DFT results

adsorbate-free Mo(110), surface Mo atom (bonded to 2 H and 10 Mo, and to 2 C of the adsorbate; level with the adsorbate-free surface's top heavy atom) beside reacted SiH3(NEt2) (split into C4H11NSi (on Mo) and 2 × H (on Mo)), coverage 0.89 per nm² by RPBE ΔSCF on r2SCAN+rVV10 geometries (remark: its lab check passed, but had no case like this; other products may be lower) -> Mo 3d5/2 BE (vs. EF, one-point calibration to experiment) 227.91 eV, molybdenum 3d5/2 core-electron binding energy shift (ΔCEBE) from the same level in the substrate 0.02 eV